| Crystal | Space group | Theory | Volume [Å³ per atom] |
|---|---|---|---|
| cubic intermetallic NbMnRh6 | No. 225 | PBE | 14.3 |
| orthorhombic KTh2Nb3O12 (potassium thorium niobium oxide) | No. 36 | r²SCAN | 13.6 |
| orthorhombic LaTeBr | No. 59 | r²SCAN+D4 | 39.8 |
| ScCrS3 | R3c | r²SCAN+rVV10 | 18.9 |
| orthorhombic Nd2TiS5 (neodymium titanium sulfide) | No. 55 | r²SCAN | 21.2 |
| rhombohedral CsNaAc2O4 (cesium sodium actinium oxide) | No. 160 | r²SCAN | 21.1 |
| Mg3Pt3Ge2Bi | I-4m2 | r²SCAN | 19.8 |
| tetragonal CaTc2P2 (calcium technetium phosphide) | No. 139 | r²SCAN | 16.6 |
| triclinic Y2Zr3O9 (yttrium zirconium oxide) | No. 1 | HSE06 | 12.5 |
| Ti3Ni15Ru5P6 | Cm | PBEsol | 11.9 |
| orthorhombic MoRhB (molybdenum rhodium boride) | No. 62 | r²SCAN | 11.6 |
| YBeB | P63/mmc | r²SCAN | 14.3 |